Computed values

2H-silicon carbide, started as wurtzite by WC (remark: doubtful: it includes the strain energy of another functional's geometry) -> energy relative to the R3m phase 3.16 meV atom⁻¹